Within optB88-vdW, Zn₂Si in R3̄m, rhombohedral is found to have a density of states N(E) averaged over approximately EF ± 0.2 eV of 0.293 states/eV per atom. ZrPd₃ in I4/mmm, tetragonal was studied in r2SCAN, where its density of states N(E) averaged over approximately EF ± 0.2 eV equals 0.341 states/eV per atom, its average electron speed at the Fermi level equals 5.431 10⁵ m/s, its direction-averaged Drude plasma frequency equals 4.440 eV, its intraband plasma frequency ωp (E ∥ ab) equals 4.380 eV, its c-axis Drude plasma frequency equals 4.556 eV and its ⟨ρλ⟩ (orientational average) equals 16.17 10⁻¹⁶ Ω m². Within r2SCAN, Sc₂Co₃Ga in R3̄m, rhombohedral (-1% uniaxial strain along [1-100]) is found to have a density of states N(E) averaged over approximately EF ± 0.2 eV of 1.162 states/eV per atom, a strain energy Es of 0.841 meV per atom and an axial stress under uniaxial loading (tensile positive) of -1.886 GPa. Within r2SCAN+D3(BJ), 1T-NbTe₂ in P3̄m1, trigonal (+0.75% uniaxial strain along [11-20]) is found to have a density of states N(E) averaged over approximately EF ± 0.2 eV of 0.632 states/eV per atom, an average electron speed at the Fermi level of 4.516 10⁵ m/s, a strain energy Es of 0.426 meV per atom and an axial stress under uniaxial loading (tensile positive) of 0.705 GPa.